Simulation summary

crystal	space group	method	result
Mg-Pd-Au compound Mg<sub>2</sub>PdAu<sub>2</sub>	No. 12	r²SCAN	mean Bader atomic volume of magnesium 5.6 Å3; mean Bader atomic volume of palladium 22.0 Å3; mean Bader atomic volume of gold 25.2 Å3
V-W-Rh compound V<sub>2</sub>WRh<sub>9</sub>	No. 166	r²SCAN	mean Bader atomic volume of vanadium 9.2 Å3; mean Bader atomic volume of tungsten 12.9 Å3; mean Bader atomic volume of rhodium 14.7 Å3
Rb<sub>2</sub>YbP<sub>2</sub>O<sub>7</sub>	No. 15	r²SCAN	mean Bader atomic volume of rubidium 24.6 Å3; mean Bader atomic volume of ytterbium 15.3 Å3; mean Bader atomic volume of phosphorus 2.9 Å3; mean Bader atomic volume of oxygen 16.3 Å3
F6RuSr	#166	r²SCAN	mean Bader atomic volume of strontium 16.7 Å3; mean Bader atomic volume of ruthenium 10.5 Å3; mean Bader atomic volume of fluorine 13.1 Å3
Mg-Ni-Ga compound Mg<sub>2</sub>Ni<sub>3</sub>Ga	No. 166	r²SCAN	mean Bader atomic volume of magnesium 5.8 Å3; mean Bader atomic volume of nickel 17.7 Å3; mean Bader atomic volume of gallium 16.4 Å3
PbBi<sub>3</sub>O<sub>7</sub> (lead bismuth oxide)	No. 20	r²SCAN	mean Bader atomic volume of lead 14.1 Å3; mean Bader atomic volume of bismuth 17.8 Å3; mean Bader atomic volume of oxygen 14.4 Å3
Ce<sub>2</sub>H<sub>2</sub>I<sub>3</sub>Cl	No. 156	r²SCAN+rVV10	mean Bader atomic volume of cerium 19.9 Å3; mean Bader atomic volume of hydrogen 8.6 Å3; mean Bader atomic volume of iodine 43.0 Å3; mean Bader atomic volume of chlorine 31.2 Å3
Sc<sub>2</sub>IrO<sub>6</sub> (scandium iridium oxide)	No. 136	r²SCAN	mean Bader atomic volume of scandium 8.4 Å3; mean Bader atomic volume of iridium 10.5 Å3; mean Bader atomic volume of oxygen 13.0 Å3
MgW<sub>4</sub>O<sub>12</sub> (magnesium tungsten oxide)	No. 111	r²SCAN+U	mean Bader atomic volume of magnesium 5.6 Å3; mean Bader atomic volume of tungsten 9.0 Å3; mean Bader atomic volume of oxygen 14.0 Å3
Sc-Cu-Sn compound Sc<sub>2</sub>Cu<sub>2</sub>Sn	No. 127	r²SCAN	mean Bader atomic volume of scandium 11.5 Å3; mean Bader atomic volume of copper 19.4 Å3; mean Bader atomic volume of tin 27.4 Å3
Ce<sub>3</sub>Pm<sub>4</sub>YN<sub>8</sub> (cerium promethium yttrium nitride)	No. 166	r²SCAN	mean Bader atomic volume of cerium 17.6 Å3; mean Bader atomic volume of promethium 17.1 Å3; mean Bader atomic volume of yttrium 13.7 Å3; mean Bader atomic volume of nitrogen 15.5 Å3
Zr<sub>2</sub>IrSi<sub>2</sub> (zirconium iridium silicide)	No. 12	r²SCAN	mean Bader atomic volume of zirconium 14.6 Å3; mean Bader atomic volume of iridium 22.2 Å3; mean Bader atomic volume of silicon 16.6 Å3
BaCaGaGeN	No. 11	r²SCAN	mean Bader atomic volume of barium 27.0 Å3; mean Bader atomic volume of calcium 15.0 Å3; mean Bader atomic volume of gallium 18.7 Å3; mean Bader atomic volume of germanium 36.3 Å3; mean Bader atomic volume of nitrogen 19.1 Å3
C<sub>10</sub>H<sub>10</sub>ClNO<sub>4</sub>	No. 11	r²SCAN+rVV10	mean Bader atomic volume of carbon 9.4 Å3; mean Bader atomic volume of hydrogen 4.2 Å3; mean Bader atomic volume of oxygen 16.4 Å3; mean Bader atomic volume of nitrogen 12.3 Å3; mean Bader atomic volume of chlorine 30.6 Å3
WRh4Ir2	C2/m	r²SCAN	mean Bader atomic volume of tungsten 12.2 Å3; mean Bader atomic volume of rhodium 13.9 Å3; mean Bader atomic volume of iridium 15.6 Å3
K<sub>2</sub>AlP<sub>2</sub>S<sub>7</sub>	No. 12	r²SCAN+rVV10	mean Bader atomic volume of potassium 21.7 Å3; mean Bader atomic volume of aluminum 4.8 Å3; mean Bader atomic volume of phosphorus 10.5 Å3; mean Bader atomic volume of sulfur 31.3 Å3